First-principles data

| Crystal | Space group | Case | Functional | Result | experimental value |
|---|---|---|---|---|---|
| WN | P6₃mc | ε_biax = -0.8% in the (0001) plane | r²SCAN | lattice constant a 5.682 Å; cell parameter along the c axis 5.783 Å; density ρ 16.25 g/cm3; mean nearest-neighbor separation 2.159 Å; shortest N–X distance (X in the first shell) 2.146 Å; distance from N to its farthest first-shell neighbor 2.235 Å | unstrained WN (hexagonal, P-6m2): density 15940 kg/m³ |
| SiGeC₂ | P3m1 | P = 2 GPa | HSE06 | lattice constant a 3.136 Å; cell parameter along the c axis 20.55 Å; density ρ 4.734 g/cm3; mean nearest-neighbor separation 1.906 Å; shortest Si–X distance (X in the first shell) 1.878 Å; distance from Si to its farthest first-shell neighbor 1.912 Å | - |
| AgCd2AlSe4 | Cm | - | HSE06 | lattice constant a 15.46 Å; b-axis lattice constant 4.183 Å; cell parameter along the c axis 7.437 Å; density ρ 5.198 g/cm3; mean nearest-neighbor separation 2.501 Å; lattice angle β of the conventional cell 116.2 deg | - |
| TaPt₂S₃Se₃ | P3m1 | - | r²SCAN+D3(BJ) | lattice constant a 3.565 Å; cell parameter along the c axis 16.82 Å; density ρ 8.114 g/cm3; mean nearest-neighbor separation 2.462 Å | - |
| In3AlP3As | P3m1 | -0.75% biaxial strain in the (0001) plane | HSE06 | lattice constant a 4.089 Å; cell parameter along the c axis 13.62 Å; density ρ 4.539 g/cm3; mean nearest-neighbor separation 2.488 Å; shortest Al–X distance (X in the first shell) 2.371 Å; distance from Al to its farthest first-shell neighbor 2.461 Å | - |
| HfSnTe₄ | P3̄m1 | - | r²SCAN+D3(BJ) | lattice constant a 4.041 Å; cell parameter along the c axis 27.05 Å; density ρ 7.012 g/cm3; mean nearest-neighbor separation 2.912 Å; shortest Sn–X distance (X in the first shell) 2.930 Å; distance from Sn to its farthest first-shell neighbor 2.933 Å | - |
| PtTiGeSi | P4mm | - | r²SCAN | lattice constant a 3.423 Å; cell parameter along the c axis 5.225 Å; density ρ 9.322 g/cm3; mean nearest-neighbor separation 2.567 Å | - |
| Ga₂Al₃P₅ | R3m | - | r²SCAN | lattice constant a 3.864 Å; cell parameter along the c axis 47.30 Å; density ρ 3.057 g/cm3; mean nearest-neighbor separation 2.365 Å; shortest P–X distance (X in the first shell) 2.363 Å; distance from P to its farthest first-shell neighbor 2.371 Å | - |